Task: estimate the r2SCAN + T-matrix and Boltzmann transport result for the point defect Ta_Ga in GaAs (gallium(III) arsenide) (defect charge +2, conc. 1E20 cm-3, temp. 300 K, relaxation-time approx., w/o free-carrier scattering) (remark: this method missed its lab check on dopants that give free carriers; the defect's scattering is probably a little low).
Answer: phonon frequency at 50% thermal conductivity accumulation 1.3 THz and mean free path below which phonons carry 50% of the heat 180 nm

Task: estimate the r2SCAN + T-matrix and Boltzmann transport result for the point defect Cd_Si in zinc-blende Ge0.5Si0.5 (ordered host, 1×10²⁰ defects per cm³ in charge state -2, at 300 K, within the RTA, excluding free-carrier scattering) (remark: this method missed its lab check on dopants that give free carriers; the real, disordered material conducts heat much less well).
Answer: phonon frequency at 50% thermal conductivity accumulation 1.4 THz and mean free path below which phonons carry 50% of the heat 350 nm

Task: estimate the HSE06 (partly with r2SCAN force constants) + T-matrix and Boltzmann transport result for the point defect Zn_i in MgO (magnesia) (neutral defects, 1 × 10²⁰ cm⁻³, 300 K, RTA) (remark: the same calculation in r2SCAN missed its lab check).
Answer: phonon frequency at 50% thermal conductivity accumulation 5.6 THz and mean free path below which phonons carry 50% of the heat 18 nm

Q: What does r2SCAN + T-matrix and Boltzmann transport give for the point defect Ta_Ge in Ge (germanium) (BTE-RTA, T = 300 K, n_def = 1 × 10^20 cm^-3, charge q = +1, Ta relaxed into a vacancy–Ta_i-like complex, phonon–electron scattering omitted) (remark: this method missed its lab check on dopants that give free carriers)?
A: The phonon frequency at 50% thermal conductivity accumulation is 0.84 THz and the mean free path below which phonons carry 50% of the heat is 1400 nm.

Q: What does r2SCAN + T-matrix and Boltzmann transport give for the point defect Si_N in GaN (gallium(III) nitride) (charge state q = 0, spin S = 1/2, defect density 1×10²⁰ cm⁻³, relaxation time approximation at 300 K) (remark: this method missed its lab check; leaves out scattering by the defect's spin or reorientation; the change in the bonds probably reaches beyond the atoms calculated)?
A: The phonon frequency at 50% thermal conductivity accumulation is 2.4 THz and the mean free path below which phonons carry 50% of the heat is 170 nm.

Q: What does r2SCAN + T-matrix and Boltzmann transport give for the point defect Co_i in AlN (aluminium nitride) (within the relaxation time approximation at 300 K, 1 × 10^20 defects per cm^3, each with charge +1 and 2 unpaired electrons, no scattering by free carriers) (remark: this method missed its lab check on dopants that give free carriers; the defect's scattering is probably a little low; leaves out scattering by the defect's spin or reorientation)?
A: The phonon frequency at 50% thermal conductivity accumulation is 3.3 THz and the mean free path below which phonons carry 50% of the heat is 420 nm.

Task: estimate the r2SCAN + T-matrix and Boltzmann transport result for the point defect W_In in InN (indium(III) nitride) (defect charge +3, conc. 1E20 cm-3, temp. 300 K, relaxation-time approx., w/o free-carrier scattering) (remark: this method missed its lab check on dopants that give free carriers; the defect's scattering is probably a little low).
Answer: phonon frequency at 50% thermal conductivity accumulation 1.5 THz and mean free path below which phonons carry 50% of the heat 460 nm

Task: estimate the HSE06 (partly with r2SCAN force constants) + T-matrix and Boltzmann transport result for a vacancy on the Te sublattice of ZnTe (zinc telluride) (defect charge +2, conc. 1E20 cm-3, temp. 300 K, relaxation-time approx., w/o free-carrier scattering) (remark: the same calculation in r2SCAN missed its lab check on dopants that give free carriers; the defect's scattering is probably a little low; a lower structure may have been missed; this charge state may not be the stable one).
Answer: phonon frequency at 50% thermal conductivity accumulation 0.86 THz and mean free path below which phonons carry 50% of the heat 150 nm

Task: estimate the HSE06 (partly with r2SCAN force constants) + T-matrix and Boltzmann transport result for the point defect Cr_Zn in ZnO (zinc(II) oxide) (within the relaxation time approximation at 300 K, 1 × 10^20 defects per cm^3, each with charge +2 and 2 unpaired electrons, no scattering by free carriers) (remark: the same calculation in r2SCAN missed its lab check on dopants that give free carriers; the defect's scattering is probably a little low; leaves out scattering by the defect's spin or reorientation).
Answer: phonon frequency at 50% thermal conductivity accumulation 1.8 THz and mean free path below which phonons carry 50% of the heat 190 nm

Q: What does r2SCAN + T-matrix and Boltzmann transport give for the point defect Al_i in GaP (gallium(III) phosphide) (defect charge +1, conc. 1E20 cm-3, temp. 300 K, relaxation-time approx., w/o free-carrier scattering) (remark: this method missed its lab check on dopants that give free carriers; the defect's scattering is probably a little low; may not be converged in the phonon mesh)?
A: The phonon frequency at 50% thermal conductivity accumulation is 1.2 THz and the mean free path below which phonons carry 50% of the heat is 800 nm.

Q: What does HSE06 (partly with r2SCAN force constants) + T-matrix and Boltzmann transport give for the point defect Ni_C in C (carbon) (space group Fd-3m) (defect charge +2, conc. 1E20 cm-3, temp. 300 K, relaxation-time approx., w/o free-carrier scattering) (remark: the same calculation in r2SCAN missed its lab check on dopants that give free carriers; from a small supercell, whose images affect the defect strongly)?
A: The phonon frequency at 50% thermal conductivity accumulation is 9.7 THz and the mean free path below which phonons carry 50% of the heat is 330 nm.

Task: estimate the r2SCAN + T-matrix and Boltzmann transport result for Au on Ga's site in beta-Ga2O3 (space group C2/m) (octahedral Ga site, neutral, 1e20 defects/cm³, 300 K, relaxation-time approximation) (remark: this method missed its lab check).
Answer: phonon frequency at 50% thermal conductivity accumulation 2.0 THz and mean free path below which phonons carry 50% of the heat 73 nm

Task: estimate the r2SCAN + T-matrix and Boltzmann transport result for H on Se's site in zinc-blende ZnSe (space group F-43m) (charge +1, H relaxed off the site, no free-carrier scattering, 1e20 defects/cm³, 300 K, relaxation-time approximation) (remark: this method missed its lab check on dopants that give free carriers; the defect's scattering is probably a little low).
Answer: phonon frequency at 50% thermal conductivity accumulation 1.1 THz and mean free path below which phonons carry 50% of the heat 110 nm

Task: estimate the PBEsol (partly with r2SCAN force constants) + T-matrix and Boltzmann transport result for the point defect C_i in sapphire (aluminium oxide) (defect charge -2, conc. 1E20 cm-3, temp. 300 K, relaxation-time approx., w/o free-carrier scattering) (remark: the same calculation in r2SCAN missed its lab check on dopants that give free carriers; the defect's scattering is probably a little low).
Answer: phonon frequency at 50% thermal conductivity accumulation 4.2 THz and mean free path below which phonons carry 50% of the heat 38 nm

Q: What does HSE06 (partly with r2SCAN force constants) + T-matrix and Boltzmann transport give for the point defect Al_i in zinc-blende boron monophosphide (defect charge +2, spin moment 1 μB, 1×10²⁰ defects per cm³, 300 K, BTE-RTA, phonon-electron scattering not included) (remark: the same calculation in r2SCAN missed its lab check on dopants that give free carriers; leaves out scattering by the defect's spin or reorientation; from a small supercell, whose images affect the defect strongly; the force constants are rough)?
A: The phonon frequency at 50% thermal conductivity accumulation is 3.6 THz and the mean free path below which phonons carry 50% of the heat is 1000 nm.

Task: estimate the HSE06 (partly with r2SCAN force constants) + T-matrix and Boltzmann transport result for interstitial Ti in 4H-SiC (space group P63mc) (4H polytype, charge +2, 2 unpaired electrons, no free-carrier scattering, 1e20 defects/cm³, 300 K, relaxation-time approximation) (remark: the same calculation in r2SCAN missed its lab check on dopants that give free carriers; the defect's scattering is probably a little low; leaves out scattering by the defect's spin or reorientation; from a small supercell, whose images affect the defect strongly).
Answer: phonon frequency at 50% thermal conductivity accumulation 3.0 THz and mean free path below which phonons carry 50% of the heat 1300 nm